First-principles data

## Ba3SrRhAu in Pmm2
DFT-PBEsol results
remark: doubtful: the cell and its end members may not have kept one structure
alloy formation enthalpy from the P4/mmm parent compounds Sr4RhAu and Ba4RhAu: 3.974 meV/atom

## BaSr3RhAu in Pmm2
PET-OMat-S (machine-learned potential) results
remark: doubtful: the cell and its end members may not have kept one structure
alloy formation enthalpy from the P4/mmm parent compounds Sr4RhAu and Ba4RhAu: -0.282 meV/atom

## Ba2Sr2RhAu in P-4m2
r²SCAN-L results
remark: doubtful: it includes the strain energy of another functional's geometry
alloy formation enthalpy from the P4/mmm parent compounds Sr4RhAu and Ba4RhAu: 8.211 meV/atom